{"formula": "ethylenediamine-promoted hydrolytic cleavage of the Si–N bond of Si(OH)3-NHSiH3 (a cluster representing silicon nitride) in water", "case": "explicit solvation by 3 further H2O, 1 mol dm⁻³ etchant, by an associative mechanism", "xc": "r²SCAN-D4/SMD//B3LYP-D4", "remark": "this method missed its lab check; the change with temperature is unreliable; ωB97M-V's Si-N barriers are far below those from measured etch rates", "log10 of the Eyring rate per bond in s⁻¹ (80 °C, 1 mol/L of etchant)": 3.5}
{"formula": "3C-carborundum", "case": "Cd incorporated on the Si sublattice (CdSi)", "xc": "r2SCAN", "Bader charge of the Cd atom (defect charge 0) [e]": 0.78, "Bader charge of the Cd atom (defect charge -1) [e]": 0.75, "Bader charge of the Cd atom (defect charge -2) [e]": 0.72}
{"formula": "the aqueous conversion of [Bi(C6H5N3)(OH)(H2O)6]²⁺ (distorted dodecahedral, singlet, ligand bound by 1 ring N, protonated at ring N) to [Bi(C6H5N3)(OH)(H2O)4]²⁺ (pentagonal pyramidal, singlet, ligand bound by 1 ring N, protonated at ring N)", "case": "balanced by liquid water; ligand, in any protonation state: benzotriazole", "xc": "PBE0-D3(BJ)/SMD//B3LYP-D4 with no outer waters", "remark": "not checked against measurements", "standard Gibbs energy change at 25 °C [kJ/mol]": -21.1}
{"formula": "Cl(ads) on amorphous SiO2, OH coverage 4.1 groups/nm²", "case": "adsorbate loading of 0.69 per nm²", "xc": "r²SCAN+rVV10", "remark": "one small patch, and a learned potential made the glass; the surface is metastable, as it has a lower form", "shortest bond from adsorbate Cl to surface O [Å]": 2.41, "shortest hydrogen bond (O-H···Cl, from the surface's H to the acceptor) [Å]": 2.32}
{"formula": "low-density amorphous structure of InGaZnO4 at 4.75 grams per cubic centimetre", "case": "Ga atom (bonded to 4 O; 3.48 Å from the defect) at an O vacancy holding one H (charge -1; as H on metal; the missing O was bonded to 1 In, 2 Ga and 1 Zn; nearest metals Ga at 1.9 Å, Ga at 2.2 Å, In at 2.3 Å, Ga at 2.9 Å and Zn at 3.0 Å)", "xc": "HSE06 on r²SCAN geometries", "remark": "such values missed their lab check; a learned potential made the glass; metals trap two of the electrons, and in HSE06 such forms are almost never as stable as charge +1; the sign means little, as η is near 1", "quadrupole coupling C_Q of ⁷¹Ga [MHz]": -12.3}
{"formula": "Ca-Pb compound Ca3Pb", "sg": "Pm-3m", "case": "r2SCAN-optimized geometry", "xc": "r²SCAN + Boltzmann transport with a constant relaxation time", "remark": "this method missed its lab check on Hall coefficients for a constant mean free path; its Fermi surface is small, so slight doping could change this greatly; it has a gap, or nearly one, in some functional, so may be no metal; the lattice has imaginary phonons at 295 K in one or more functionals", "ordinary weak-field Hall coefficient at 295 K (negative if electron-like) [×10⁻¹⁰ m³/C]": -581}
{"formula": "HCl adsorption on clean P4_2/mnm TiO2(110)", "case": "coverage 0.87 per nm², reacted: split into Cl (on Ti) and H (on O), 1 Cl-H bond opened", "xc": "rev-vdW-DF2//r²SCAN+rVV10", "remark": "not checked against measurements; depends on the slab's thickness", "reactive adsorption energy from the gas (negative if exothermic) [eV]": -1.33}
{"formula": "Al–O bond cleavage in Al(OH)2(H2O)-OAl(OH)2(H2O) (a cluster model of Al2O3) by H2O2 in aqueous solution with the reagent's O–O bond left intact", "case": "3 additional explicit waters, etchant concentration 1 mol/L, via initial coordination of the entering group to the metal", "xc": "DLPNO-CCSD(T)/CBS//B3LYP-D4 plus ωB97M-V/SMD solvation", "remark": "this method missed its lab check; includes the metal's uptake of water; the metal may hold too few waters; forms with a further bridge, which can be much lower, were left out", "Gibbs energy of the reactant complex relative to the separated reactants (25 °C) [kJ/mol]": 4.4, "Gibbs energy of the first transition state relative to the separated reactants (Al-O forms, 25 °C) [kJ/mol]": 6.0, "Gibbs energy of the first intermediate relative to the separated reactants (with the bond whole and a new group other than water on the metal, 25 °C) [kJ/mol]": 1.7, "Gibbs energy of the second transition state relative to the separated reactants (H transfer, 25 °C) [kJ/mol]": 29.9, "Gibbs energy of the second intermediate relative to the separated reactants (with the bond whole and a new group other than water on the metal, 25 °C) [kJ/mol]": 11.7, "Gibbs energy of the third transition state relative to the separated reactants (Al-O breaks, 25 °C) [kJ/mol]": 62.5}